DFT results

BLYP gives HfMo5CN5 (space group P3m1) a density of states within about 0.4 eV of the Fermi level of 0.418 states/eV per atom. WC predicts that Hf1 Mo2 S8 Sn1 (space group C2/m) has a density of states within about 0.4 eV of the Fermi level of 0.512 states/eV per atom. DFT (PBE) predicts that Ge7 Pb3 Si4 (space group Cm) has a density of states within about 0.4 eV of the Fermi level of 0.121 states/eV per atom. DFT-LDA predicts that Au1 In2 Ni1 (space group P2/m) has a density of states within about 0.4 eV of the Fermi level of 0.374 states/eV per atom.